Q: What does DFT (r2SCAN) give for Bi2 Mo1 Np1 O8 [Cmmm]?
A: The mh* along c is 2.0 mₑ, the mh* along b is 2.2 mₑ and the mh* along a is 3.6 mₑ.

Q: What does DFT (r2SCAN) give for Al1 Sc6 Zn2 [Immm]?
A: The R at λ = 450 nm is 50 %, the R at λ = 550 nm is 56 %, the R at λ = 633 nm is 56 % and the R at λ = 650 nm is 58 %.

Q: What does DFT (r2SCAN) give for Al1 Ga1 N2 [Pmc21]?
A: The shear modulus μ is 122 GPa, the E-modulus is 306 GPa, the ν is 0.25, the calculated density is 4.76 g cm⁻³, the bulk modulus (K) is 204 GPa and the universal anisotropy index A^U is 0.09.

Q: What does DFT (r2SCAN) give for Ba2PmBiO6 [C2/m]?
A: The dNN(Bi–O) is 2.11 Å, the dNN(Pm–O) is 2.31 Å and the dNN(Ba–O) is 2.72 Å.